r²SCAN predicts that strontium incorporated on the silicon sublattice (Sr$_{Si}$) in zincblende Ge$_{0.5}$Si$_{0.5}$ (ordered approximant, uncharged defect, strontium relaxed out of the substitutional site, much like a close vacancy–interstitial pair) (remark: rough, as its electronic state depends on the k-points; rough, as an atom is too loosely held to be harmonic; sensitive to a small gap between the defect's levels) has an on-site force constant of Sr (softest direction) of 3.4 eV/Å², an on-site force constant of Sr (intermediate direction) of 6.0 eV/Å² and an on-site force constant of Sr (stiffest direction) of 10.7 eV/Å².